According to optB88-vdW//rev-vdW-DF2, the reaction Rh(CH2CHCHCH2)(Cp)* + O* → Rh(CH2CHCHCH2)* + cyclo[CH(O)CHCHCHCH]* on Rh(100) (remark: this method puts whole depositions too far uphill; an adsorbate's ring lies on the surface, and has nearly left its metal) has an energy of reaction with all species adsorbed separately of -0.10 eV.
According to optB88-vdW//rev-vdW-DF2, the reaction Hf(NH2)Cp2Cl2* → Hf(NH2)Cp2Cl* + Cl* on Hf/N-terminated HfN(100) (remark: this method puts whole depositions too far uphill; an adsorbate's ring lies on the surface, and has nearly left its metal) has an energy of reaction with all species adsorbed separately of -0.76 eV.
At the rev-vdW-DF2//r2SCAN+rVV10 level, the ligand transfer F* + SiCl3(CH3) → Cl* + SiFCl2(CH3), which hands Cl to a top In atom (originally bonded to 3 O and 3 F) on surface-fluorinated bixbyite In2O3(111) (F coverage: 3.4 atoms/nm²) (1.78 nm² slab cell) (remark: not checked against measurements) shows a reaction energy ΔE = E(separated products) − E(separated reactants) of -0.83 eV, a reaction energy before product desorption, relative to the separated reactants of -1.28 eV and a desorption energy (E_des) of the gas-phase product of 0.45 eV.
According to rev-vdW-DF2, the step SiH2I2* → SiH2I* + I* on Cl-precovered CsCl-type RuSi(110) (Ru/Si termination, 7.2 Cl nm⁻²) (slab cell with a surface area of 0.97 nm²) (remark: not checked against measurements; the layer rearranges into a higher form than its reference, and a lower one may exist; an adsorbed state may be short-lived; the surface itself rearranges) has an energy of reaction with all species adsorbed separately of -0.55 eV.
According to r2SCAN on r2SCAN+rVV10 geometries, the reaction Si-Si + H2 → Si-H + H-Si of one molecule with one Si-Si bond in amorphous Si40O70 (SiOₓ, x = 1.75) (minimum from a search over such bonds) (remark: the same calculation in r2SCAN+rVV10 missed its lab check on reaction energies; the glass is a bond-switching model) has a reaction energy relative to the gas-phase molecule and the pristine glass (negative = exothermic) of -0.08 eV.
According to rev-vdW-DF2, the reaction NH3* → NH2* + H* on Mo(321) precovered with 6.3 I per nm² (1.11 nm² cell) (remark: not checked against measurements) has an energy of reaction with all species adsorbed separately of -0.70 eV.
At the HSE06-D3(BJ)//r2SCAN+rVV10 level, the reaction CH3* + H* → CH4(g) (recombinative desorption) at the two atoms of one dimer (Ga-CH3 and As-H) on otherwise clean GaAs(001) surface in its c(4×4)α reconstruction (dimer at the centre of its block, simulation cell of 1.28 nm²) (remark: not checked against measurements; the surface rearranged as it relaxed) shows a reaction energy to the separated products of -0.18 eV, a pre-desorption reaction energy (to adsorbed products) of -0.37 eV and an E_des of the gaseous product of 0.19 eV.
According to rev-vdW-DF2, AlCl2* dissociating to AlCl* + Cl* on Al/Cu-terminated θ-CuAl2(101) (remark: this method puts whole depositions too far uphill) has an energy of reaction with all species adsorbed separately of -0.06 eV.
According to PBE0-D3(BJ) on r2SCAN+rVV10 geometries, the reaction Ga-O + H2 → Ga-H + H-O of one molecule with one Ga-O bond in amorphous Ga2O3 (at one 1.78 Å bond picked for a low transition state and for a low product, with the attacked Ga bonded to 4 O, and the leaving O to 2 Ga at an angle of 140° to the bond) (remark: the same calculation in r2SCAN+rVV10 missed its lab check on reaction energies; a learned potential made the glass; other bonds change too; the search is unsure in glasses with a metal; reducing the cations instead may be far more favourable; the attacked bond doesn't fully break) has a reaction energy relative to the gas-phase molecule and the pristine glass (negative = exothermic) of -0.69 eV.
At the optB88-vdW//rev-vdW-DF2 level, the reaction AlH2I* → AlHI* + H* on Al-terminated NiAl(100) (remark: this method puts whole depositions too far uphill) shows an energy of reaction with all species adsorbed separately of -0.13 eV.
According to RPBE//r2SCAN+rVV10, the reaction Y-O-H* + ZrCl4 → Y-O-ZrCl3* + HCl (next cycle's ligand exchange; following O-H* + YCp3 → O-Y(C5H5)2* + CpH and then O-Y(C5H5)2* + H2O → O-Y(C5H5)(OH)* + CpH and then O-Y(C5H5)(OH)* + H2O → O-Y(OH)2* + CpH; the grafted Y is bonded to three O and one OH of the surface) on α-cristobalite SiO2(101) with a single-silanol density of 4.9 nm⁻² (A_cell = 1.63 nm²) (remark: not checked against measurements; a surface group had already gained or lost an atom, unlike in the equation; the starting fragment isn't quite the equation's) has a reaction energy after byproduct desorption, relative to the separated reactants of 0.01 eV, an overall reaction energy at the most favourable site found (isolated reactants → isolated products) of -0.38 eV, a ΔE (separated reactants → adsorbed products, before desorption) of -0.18 eV and a desorption energy E_des of the gaseous product of 0.19 eV.
According to r2SCAN+rVV10//rev-vdW-DF2, the dissociation of adsorbed CH3CH2OH into adsorbed CH3CH2O and H on CH2CHCHCH2-precovered Ru(0001) (2.0 CH2CHCHCH2 per nm²) (slab cell with a surface area of 1.02 nm²) (remark: not checked against measurements) has an energy of reaction with all species adsorbed separately of -0.80 eV.
At the rev-vdW-DF2 level, the reaction SiH3Cl* → SiH3* + Cl* on Si-terminated tetragonal MoSi2(112) precovered with 5.6 I per nm² (1.24 nm² cell) (remark: not checked against measurements; the surface itself rearranges; the search may have missed a lower arrangement of the layer) shows an energy of reaction with all species adsorbed separately of 0.12 eV.
At the optB88-vdW//rev-vdW-DF2 level, the reaction AlH2(EtCp)* → AlH2* + (EtCp)* on Al/Ru-terminated RuAl(110) (remark: this method puts whole depositions too far uphill; an adsorbate's ring lies on the surface, and has nearly left its metal) shows an energy of reaction with all species adsorbed separately of 0.11 eV.
According to r2SCAN on r2SCAN+rVV10 geometries, the reaction Si-O + NH3 → Si-NH2 + H-O of one molecule with one Si-O bond in amorphous Si44O66 (SiOₓ, x = 1.5) (single typical site: bond length 1.63 Å, Si under attack with 4 O neighbors, departing O with 2 Si neighbors and a bond angle of 156°) (remark: the same calculation in r2SCAN+rVV10 missed its lab check on reaction energies; the glass is a bond-switching model) has a reaction energy relative to the gas-phase molecule and the pristine glass (negative = exothermic) of 1.22 eV.
At the RPBE//rev-vdW-DF2 level, the reaction HI* → H* + I* on Si-terminated TaSi2(10-12) precovered with 6.5 I per nm² (1.53 nm² cell) (remark: not checked against measurements; the surface itself rearranges; an adsorbed state may be short-lived; the search may have missed a lower arrangement of the layer) shows an energy of reaction with all species adsorbed separately of 0.81 eV.
At the r2SCAN+rVV10//rev-vdW-DF2 level, COH* dissociation to CO* + H* on the Ti5Si3(0001) surface exposing both Si and Ti (remark: not checked against measurements; run without spin, with rev-vdW-DF2's change with spin added; the program warned about an electronic state) shows an energy of reaction with all species adsorbed separately of -2.13 eV.
At the rev-vdW-DF2 level, the reaction C2* → 2 C* on Si-terminated HfSi(210) (axes b < c < a) (remark: not checked against measurements; the surface itself rearranges) shows an energy of reaction with all species adsorbed separately of 0.84 eV.
At the RPBE//rev-vdW-DF2 level, the reaction SiH3Cl* → SiH2Cl* + H* on Co/Si-terminated CoSi(100) precovered with 3.4 CH2CHCH2 per nm² (1.17 nm² cell) (remark: not checked against measurements; the layer rearranges into a higher form than its reference, and a lower one may exist; it may split as it lands) shows an energy of reaction with all species adsorbed separately of -0.39 eV.
At the rev-vdW-DF2//r2SCAN+rVV10 level, the etch step (*Ge)2(*GeCl)SiCl + H(g) → (*Ge)2SiHCl + *GeCl• (H• breaking the Si-Ge dimer bond, from the Si side) on Cl-terminated Si0.5Ge0.5(100)-(2×1) with one Cl per dimer atom (site Si initially bonded to Cl (2.04 Å), Ge (2.38 Å), Ge (2.39 Å) and Ge (2.46 Å), breaking the 2.46 Å bond, 1.22 nm² cell) (remark: not checked against measurements; one random arrangement of the alloy) shows a ΔE (separated reactants → product) of -1.57 eV.
At the RPBE//r2SCAN+rVV10 level, the ligand transfer O* + WOF4 → O-WOF3* + F*, which hands F to a top Hf atom (originally bonded to 6 O) on bare monoclinic HfO2(-111) (1.31 nm² cell) (remark: not checked against measurements; the ligand ends on another atom) shows a reaction energy from the separated reactants to the product, at the best site found of -1.15 eV.
At the RPBE//rev-vdW-DF2 level, the reaction Al(N(CH3)2)Cl2* → AlCl2* + N(CH3)2* on Al/Cu-terminated η2-CuAl(001) (axes b < c < a) (remark: this method puts whole depositions too far uphill) shows an energy of reaction with all species adsorbed separately of 0.71 eV.
At the rev-vdW-DF2//r2SCAN+rVV10 level, the reaction Ga(C2H5)2* → GaC2H5* + H* + C2H4(g) (β-hydride elimination; the group's β H atom goes to a surface Ga atom that is three or more bonds from its site) at two bonded surface atoms (Ga-H and P-Ga(C2H5)2) on otherwise clean GaP(110) surface (A_cell = 1.25 nm²) (remark: not checked against measurements) shows a reaction energy to the separated products of 1.27 eV, an energy of reaction to the adsorbed products, without desorption of 0.70 eV and a desorption energy E_des of the gaseous product of 0.57 eV.
According to r2SCAN on r2SCAN+rVV10 geometries, the reaction Ge-O + CH3OH → Ge-OCH3 + H-O of one molecule with one Ge-O bond in GeO2 glass (attack on the Ge of an GeO4 unit at one 1.75 Å bond chosen for a low saddle point, leaving O shared by 2 Ge with a bridging angle of 113°) (remark: the same calculation in r2SCAN+rVV10 missed its lab check on reaction energies; a learned potential made the glass; the attacked bond doesn't fully break) has a reaction energy relative to the gas-phase molecule and the pristine glass (negative = exothermic) of -0.36 eV.
At the r2SCAN on r2SCAN+rVV10 geometries level, the reaction P-O + CH3OH → P-OCH3 + H-O of one molecule with one P-O bond in phosphosilicate glass with one P to eight Si (modelled as Si32P4O74) (at one 1.59 Å bond picked for a low product, with the attacked P bonded to 4 O, and the leaving O to 2 P at an angle of 132° to the bond) (remark: the same calculation in r2SCAN+rVV10 missed its lab check on reaction energies; the glass is a bond-switching model) shows a reaction energy relative to the gas-phase molecule and the pristine glass (negative = exothermic) of -0.51 eV.
According to RPBE//r2SCAN+rVV10, the reaction NH2* + H2O2 → OOH* + NH3 (surface group's replacement) on AlN(10-10) terminated by Al–NH2 and N–H groups (one per surface Al and N, respectively) (A_cell = 0.93 nm²) (remark: not checked against measurements; other bonds change too) has a reaction energy after byproduct desorption, relative to the separated reactants of -0.68 eV and a ΔE (separated reactants → adsorbed products, before desorption) of 0.79 eV.
According to r2SCAN+rVV10, the reaction As-As + H2 → As-H + H-As of one molecule with one As-As bond in amorphous As2Se3 (at one 2.54 Å bond picked for a low product, with the attacked As bonded to 2 Se and 1 As, and the leaving As to 2 Se and 1 As at angles of 84° and 114° to the bond) (remark: this method missed its lab check on reaction energies; a learned potential made the glass) has a reaction energy relative to the gas-phase molecule and the pristine glass (negative = exothermic) of 0.15 eV.
At the r2SCAN+rVV10 level, the reaction Ta(NMe2)5 → Ta(NMe2)4* + NMe2* (dissociative adsorption) on unpassivated Pt(111) surface (in-plane supercell area 1.07 nm²) (remark: not checked against measurements; a structure isn't fully relaxed; its electronic state is in doubt) shows a reaction energy at the most stable site found, from separated reactants to product of -3.25 eV.
According to RPBE//r2SCAN+rVV10, the etch step *OH + *OH → *O + H2O(g) (H2O forming from OH and a neighbouring OH; once the site has reacted with 2 HF) on adsorbate-free (1-102) surface of alpha-phase Al2O3 (A_cell = 1.22 nm²) (remark: not checked against measurements; other bonds change too; the initial surface may have a lower form) has a reaction energy (to the separated products, at the best site found) of 1.66 eV.
According to RPBE//rev-vdW-DF2, the reaction Mo(CH3NCH2)(N(CH3)2)* → Mo(N(CH3)2)* + CH3NCH2* on Si-terminated Mo3Si(110) precovered with 14.8 Si per nm² (1.35 nm² cell) (remark: this method puts whole depositions too far uphill; the surface itself rearranges; the layer has a lower arrangement that the search missed) has an energy of reaction with all species adsorbed separately of -0.94 eV.
According to RPBE//rev-vdW-DF2, the surface reaction Al(iPr-amd)Cl2(a) → AlCl2(a) + iPr-amd(a) on a slab of Al-terminated Ni2Al3(10-11) (iPr-amd: N,N'-diisopropylacetamidinate) (remark: this method puts whole depositions too far uphill) has an energy of reaction with all species adsorbed separately of -1.21 eV.
According to r2SCAN+rVV10, the reaction Hf-N + HCl → Hf-Cl + H-N of one molecule with one Hf-N bond in amorphous Hf2Si2O5N2 (at one 2.01 Å bond picked for a low transition state, with the attacked Hf bonded to 3 O and 2 N, and the leaving N to 4 Hf at angles of 96°, 103° and 151° to the bond) (remark: this method missed its lab check on reaction energies; a learned potential made the glass; other bonds change too; the search is unsure in glasses with a metal; the molecule falls apart with no barrier; the attacked bond doesn't fully break) has a reaction energy relative to the gas-phase molecule and the pristine glass (negative = exothermic) of -1.24 eV.